DFT results

We ran DFT (r2SCAN) on an anatase HfO2(101) slab and found that its γ_surf is 1.08 J/m2.
When the (0001) surface of Cs2BaTe2 in P-3m1 is calculated with r2SCAN+rVV10, the ionisation energy I at the semilocal level is 2.15 eV and the electron affinity (semilocal DFT) is -0.16 eV.
We ran G0W0 from r2SCAN (with r2SCAN's spin-orbit coupling added) on monoclinic HgLi4O6Te in C2, no. 5 and found that its calculated lowest direct G₀W₀ quasiparticle gap including SOC is 3.80 eV and its smallest vertical gap minus band gap by single-shot GW including spin-orbit effects is 0.30 eV.
We ran r2SCAN+rVV10 on orthorhombic AsRhSe in Pna21, no. 33 and found that its cell volume per atom is 17.6 A^3/atom.
We ran r2SCAN+rVV10 on a rhombohedral B4Bi3Br5(4-1-32) slab in R3, no. 146 (remark: perhaps lowered by a distortion) and found that its γ_surf is 0.26 J/m2.
We ran DFT (r2SCAN) on an orthorhombic OTi3Zn(130) slab in Cmcm, no. 63 and found that its work function is 3.86 eV.
We ran DFT (r2SCAN) on CaNiSi2 in Cmcm and found that its calculated energy band gap is 0.00 eV.
When monoclinic ordered Sn0.1Ge0.9 in P21, no. 4 is calculated with r2SCAN+rVV10, the cell volume per atom is 23.6 A^3/atom.